Calculated properties

In_Zn-doped Zn2SnO4 (P4122) at 6.25% site fraction, 1.5×10²¹ In/cm³, periodic array of neutral dopants, site beside 6 O, at the undoped r2SCAN lattice, site symmetry 2, no spin-orbit coupling; HSE06 on r²SCAN geometries (remark: not checked against measurements; another form is close in energy, and other methods may prefer it); rms electron–impurity matrix element times supercell volume at momentum transfer 0.81 Å⁻¹, 1.69 eV from the band edge: 43 eV Å³
F-43m BP with [Sn_B] = 2.7×10²¹ cm⁻³ (6.25% of B sites), periodic array of neutral dopants, at the undoped r2SCAN lattice, no spin-orbit coupling; TASK on r²SCAN geometries (remark: not checked against measurements); rms electron–impurity matrix element times supercell volume at momentum transfer 1.39 Å⁻¹, 0.10 eV from the band edge: 110 eV Å³
anatase TiO2 (I41/amd) doped with Ce on 1.56% of the Ti sites (4.6×10²⁰ cm⁻³), periodic array of neutral dopants, at the undoped r2SCAN lattice, no spin-orbit coupling; LAK on r²SCAN geometries (remark: not checked against measurements); rms electron–impurity matrix element times supercell volume at momentum transfer 0.66 Å⁻¹, 0.12 eV from the band edge: 70 eV Å³
F-43m ZnSe host with aluminum incorporated at 1.56% of the zinc lattice positions (3.4×10²⁰ cm⁻³), periodic array of neutral dopants, at the undoped r2SCAN lattice, no spin-orbit coupling; TASK on r²SCAN geometries (remark: not checked against measurements); rms electron–impurity matrix element times supercell volume at momentum transfer 0.48 Å⁻¹, 0.94 eV from the band edge: 79 eV Å³
MgZnO2 in space group Pmc2₁ doped to 2.6×10²¹ cm⁻³ with Ga on the Zn sublattice (12.5% of sites), ordered alloy, periodic array of neutral dopants, at the undoped r2SCAN lattice, no spin-orbit coupling; DFT-r2SCAN (remark: not checked against measurements); rms electron–impurity matrix element times supercell volume at momentum transfer 0.96 Å⁻¹, 1.88 eV from the band edge: 23 eV Å³
wurtzite CdS (P63mc) with Br on 6.25% of the S sites (1.2×10²¹ cm⁻³), periodic array of neutral dopants, at the undoped r2SCAN+rVV10 lattice, no spin-orbit coupling; LAK on r²SCAN geometries (remark: not checked against measurements); rms electron–impurity matrix element times supercell volume at momentum transfer 0.47 Å⁻¹, 0.85 eV from the band edge: 62 eV Å³
F-43m AlSb with [Te_Sb] = 1.1×10²¹ cm⁻³ (6.25% of Sb sites), periodic array of neutral dopants, at the undoped r2SCAN+rVV10 lattice, no spin-orbit coupling; HSE06 on r²SCAN geometries (remark: not checked against measurements); rms electron–impurity matrix element times supercell volume at momentum transfer 1.02 Å⁻¹, 0.02 eV from the band edge: 53 eV Å³
F-43m InAs host with gallium incorporated at 1.56% of the indium lattice positions (2.8×10²⁰ cm⁻³), periodic array of neutral dopants, at the undoped r2SCAN+rVV10 lattice, no spin-orbit coupling; DFT-r2SCAN (remark: not checked against measurements); rms electron–impurity matrix element times supercell volume at momentum transfer 0.45 Å⁻¹, 1.25 eV from the band edge: 62 eV Å³
In-site-doped In2O3 (Ia-3) with [Lu]/([Lu] + [In]) = 1.56% (4.8×10²⁰ cm⁻³), periodic array of neutral dopants, site beside 6 O, at the undoped r2SCAN lattice, site symmetry 2, no spin-orbit coupling; LAK on r²SCAN geometries (remark: not checked against measurements; another form is close in energy, and other methods may prefer it); rms electron–impurity matrix element times supercell volume at momentum transfer 0.54 Å⁻¹, 0.99 eV from the band edge: 52 eV Å³
rutile GeO2 (P42/mnm) doped with Si on 4.17% of the Ge sites (1.5×10²¹ cm⁻³), periodic array of neutral dopants, at the undoped r2SCAN lattice, no spin-orbit coupling; TASK on r²SCAN geometries (remark: not checked against measurements); rms electron–impurity matrix element times supercell volume at momentum transfer 0.73 Å⁻¹, 1.54 eV from the band edge: 43 eV Å³
GaAlAs2 (P-4m2) with Se on 6.25% of the As sites (1.4×10²¹ cm⁻³), ordered alloy, periodic array of neutral dopants, at the undoped r2SCAN lattice, no spin-orbit coupling; DFT-r2SCAN (remark: not checked against measurements); rms electron–impurity matrix element times supercell volume at momentum transfer 1.11 Å⁻¹, 0.00 eV from the band edge: 40 eV Å³
GaAs (F-43m) with Zr on 6.25% of the Ga sites (1.4×10²¹ cm⁻³), periodic array of neutral dopants, at the undoped r2SCAN lattice, no spin-orbit coupling; HSE06 on r²SCAN geometries (remark: not checked against measurements); rms electron–impurity matrix element times supercell volume at momentum transfer 1.11 Å⁻¹, 0.41 eV from the band edge: 73 eV Å³
GaAs (F-43m) with Tl on 1.56% of the Ga sites (3.4×10²⁰ cm⁻³), periodic array of neutral dopants, at the undoped r2SCAN lattice, no spin-orbit coupling; TASK on r²SCAN geometries (remark: not checked against measurements); rms electron–impurity matrix element times supercell volume at momentum transfer 0.96 Å⁻¹, 0.43 eV from the band edge: 21 eV Å³
MgZnO2 in space group Pmc2₁ doped to 1.3×10²¹ cm⁻³ with Ga on the Mg sublattice (6.25% of sites), ordered alloy, periodic array of neutral dopants, at the undoped r2SCAN lattice, no spin-orbit coupling; TASK on r²SCAN geometries (remark: not checked against measurements); rms electron–impurity matrix element times supercell volume at momentum transfer 0.74 Å⁻¹, 1.26 eV from the band edge: 100 eV Å³
Zn-site-doped InGaZnO4 (R3m, Sn/(Sn + Zn) = 4 at.%, N_Sn = 4.9×10²⁰ cm⁻³), crystal with Ga and Zn in separate layers, periodic array of neutral dopants, at the undoped r2SCAN lattice, no spin-orbit coupling; LAK on r²SCAN geometries (remark: not checked against measurements); rms electron–impurity matrix element times supercell volume at momentum transfer 0.50 Å⁻¹, 0.80 eV from the band edge: 230 eV Å³
heavily Ca-doped ZnO (P6₃mc) at a doping level of 5.9×10²⁰ cm⁻³ (1.39% of Zn replaced), periodic array of neutral dopants, at the undoped r2SCAN lattice, no spin-orbit coupling; LAK on r²SCAN geometries (remark: not checked against measurements); rms electron–impurity matrix element times supercell volume at momentum transfer 0.40 Å⁻¹, 0.54 eV from the band edge: 48 eV Å³
cubic ZnS (F-43m) containing 8.0×10²⁰ cm⁻³ substitutional Al on Zn sites (3.12% site fraction), periodic array of neutral dopants, at the undoped r2SCAN lattice, no spin-orbit coupling; HSE06 on r²SCAN geometries (remark: not checked against measurements); rms electron–impurity matrix element times supercell volume at momentum transfer 0.58 Å⁻¹, 1.17 eV from the band edge: 21 eV Å³
InSb (F-43m) with Sc on 3.12% of the In sites (4.5×10²⁰ cm⁻³), periodic array of neutral dopants, at the undoped r2SCAN+rVV10 lattice, no spin-orbit coupling; DFT-r2SCAN (remark: not checked against measurements); rms electron–impurity matrix element times supercell volume at momentum transfer 0.83 Å⁻¹, 0.74 eV from the band edge: 130 eV Å³
cubic SrTiO3 (Pm-3m) containing 6.2×10²⁰ cm⁻³ substitutional Nb on Ti sites (3.7% site fraction), periodic array of neutral dopants, at the undoped r2SCAN lattice, no spin-orbit coupling; LAK on r²SCAN geometries (remark: not checked against measurements; forms that distort the whole host were lower); rms electron–impurity matrix element times supercell volume at momentum transfer 0.54 Å⁻¹, 0.04 eV from the band edge: 30 eV Å³
Si3Ge (P-4m2) with Pb on 12.5% of the Ge sites (1.5×10²¹ cm⁻³), ordered alloy, periodic array of neutral dopants, at the undoped r2SCAN lattice, no spin-orbit coupling; HSE06 on r²SCAN geometries (remark: not checked against measurements); rms electron–impurity matrix element times supercell volume at momentum transfer 1.14 Å⁻¹, 0.20 eV from the band edge: 49 eV Å³
ZnO (P63mc) with Ge on 2.78% of the Zn sites (1.2×10²¹ cm⁻³), periodic array of neutral dopants, at the undoped r2SCAN lattice, site symmetry 3m, no spin-orbit coupling; DFT-r2SCAN (remark: not checked against measurements; another form is close in energy, and other methods may prefer it); rms electron–impurity matrix element times supercell volume at momentum transfer 0.60 Å⁻¹, 1.05 eV from the band edge: 110 eV Å³
α-Ga2O3 (R-3c) with Si/(Si+Ga) = 3.12% (1.3×10²¹ cm⁻³), periodic array of neutral dopants, at the undoped r2SCAN lattice, no spin-orbit coupling; LAK on r²SCAN geometries (remark: not checked against measurements); rms electron–impurity matrix element times supercell volume at momentum transfer 0.70 Å⁻¹, 1.31 eV from the band edge: 20 eV Å³
F-43m GaP with [S_P] = 1.5×10²¹ cm⁻³ (6.25% of P sites), periodic array of neutral dopants, at the undoped r2SCAN lattice, no spin-orbit coupling; HSE06 on r²SCAN geometries (remark: not checked against measurements); rms electron–impurity matrix element times supercell volume at momentum transfer 1.15 Å⁻¹, 0.03 eV from the band edge: 76 eV Å³
chlorine-doped 2H-WSe2 (P63/mmc) at a doping level of 5.0×10²⁰ atoms/cm³ (1.56% Se-site substitution), bulk layered crystal, periodic array of neutral dopants, at the undoped r2SCAN+rVV10 lattice, no spin-orbit coupling; r²SCAN on r²SCAN+rVV10 geometries (remark: not checked against measurements); rms electron–impurity matrix element times supercell volume at momentum transfer 1.10 Å⁻¹, 0.02 eV from the band edge: 36 eV Å³